Calculated properties

α-cristobalite SiO₂ (101) slab, NH₂ coverage 4.9 nm⁻², etch step (*O)2SiF2 + HF(g) + H2O(g) → (*O)SiF3 + *OH + H2O(g) (HF breaking the Si-O back bond, with H2O as the proton's relay; once the site has reacted with 1 HF), cell area 1.63 nm²; HSE06-D3(BJ)//r²SCAN+rVV10 (remark: not checked against measurements; a better way to the gas may need less; the surface is metastable, as it has a lower form); desorption energy of the gaseous product: 0.62 eV